Computed values

Task: estimate the r2SCAN result for ordered Hg0.4Mg0.6S0.8Se0.2 (I-4m2).
Answer: calculated smallest direct gap 1.744 eV

Q: What does PBEsol give for kagome iron monogermanide (+1.5% uniaxial strain parallel to [0001])?
A: The net magnetic moment is 0.65 μB per atom.
Experimentally, unstrained FeGe (B20, P213) has a saturation moment per atom of 0.5 μB (bulk, field-saturated helimagnet).

Task: estimate the r2SCAN result for Ca2MgAu2 (Immm).
Answer: lowest optical phonon at the zone centre (negative if imaginary) 56.19 cm⁻¹

Q: What does MACE-MPA-0 (machine-learned potential) give for Na2YSbO4 (P2/m)?
A: The shear modulus (Hill average) is 40.85 GPa, the Young's modulus (Hill average) is 103.6 GPa, the Poisson's ratio (Hill average) is 0.268, the longitudinal speed of sound in a polycrystal is 5.306 km/s, the transverse speed of sound in a polycrystal is 2.988 km/s and the elastic Debye temperature is 405.4 K.

Q: What does HSE06 give for AgIn2AsS2 (I-4m2)?
A: The calculated band gap is 0.81 eV.

Q: What does PBEsol+U+SOC give for KGdSSe (R3m)?
A: The net magnetic moment is 1.74 μB per atom.

Q: What does LDA give for C4F6 (R-3m) (remark: doubtful)?
A: The mean electron effective mass is 4.59 electron masses.

Task: estimate the PBEsol result for molybdenum monocarbide (MoC) (P6_3/mmc).
Answer: calculated band gap 0.00 eV
When MoC (NaCl type, Fm-3m) is measured, the band gap is 0 eV (a metal, no gap).

Q: What does PBEsol give for CoNiAgCu (Pmm2)?
A: The bulk modulus is 173 GPa.

Q: What does vdW-DF give for Ti3Ru2Cu (P4/mmm)?
A: The density of states within about 0.2 eV of the Fermi level is 0.732 states/eV per atom.

Q: What does r²SCAN+SOC give for Sc2Ag2Cu2MgIn (P-4m2)?
A: The calculated band gap is 0.00 eV.

Q: What does PBEsol give for U3RuRh2Sn3 (P-6)?
A: The volume is 20.1 Å³ per atom.